Cu(Fe) in tetragonal W₂FeB₂ (P4/mbm) (1-in-6 replacement) was studied in HSE06 hybrid DFT, where its density of states within about 0.4 eV of the Fermi energy equals 0.327 states/eV per atom, its degree of spin polarisation around EF equals 15.75 %, its cell spin magnetic moment equals 13.26 Bohr magnetons and its largest local magnetic moment (spin contribution) equals 2.750 Bohr magnetons.